Calculations on tellurium dioxide (space group Fdd2, orthorhombic) (uniaxial ε_[010] = +2%, ε⊥ = 0) with GGA-PBEsol (remark: doubtful: it relaxed to a cell whose proportions differ from the given one's by over 8%) yield an E(ε) − E(0) of 2.409 meV per atom and a uniaxial normal stress (compression negative) of 2.717 GPa.